First-principles data

compound; symmetry; theory; result
Rb4OF2; Pbam; r2SCAN meta-GGA; r2SCAN-calculated gap in the absence of spin-orbit effects 2.10 eV
Sc-Rh-Pd-Pt compound ScRhPdPt; Pmmm; r2SCAN meta-GGA; "⟨q_Bader⟩(Sc) 1.66 e; ⟨q_Bader⟩(Rh) -0.42 e; ⟨q_Bader⟩(Pd) -0.40 e; ⟨q_Bader⟩(Pt) -0.84 e"
BiCl2F; Immm; r2SCAN shifted to the HSE06 gap + SOC; "refractive index in the long-wavelength limit 2.10; ε∞ 4.40; refractive index n (λ = 589 nm) 2.22; Δn(λ → ∞) 0.414; birefringence (λ = 589 nm) 0.479; Abbe number 11"
Ti6N (titanium nitride); P-31m; r2SCAN meta-GGA; "EFG Vzz (Ti) -4.48 ×10²¹ V/m²; Ti-site field-gradient asymmetry parameter 0.27; Ti quadrupolar coupling constant CQ (absolute value) 26.8 MHz; max. NQR freq. (Ti) 5.69 MHz; EFG Vzz (N) -0.36 ×10²¹ V/m²; N-site field-gradient asymmetry parameter 0.00"